Calculated properties

DFT (PBEsol) gives C3 Lu1 N6 Y1 in R3 (on the lattice of LuScC3N6) an energy at which optical absorption first reaches 10 per micrometre of 3.746 eV, a reflectivity R(λ = 589 nm) of 15.10 %, an index of refraction at 589 nm of 2.271, an extinction coefficient κ (λ = 589 nm) of 0.000, an index of refraction at 193 nm of 1.741 and an extinction coefficient κ (λ = 193 nm) of 1.123.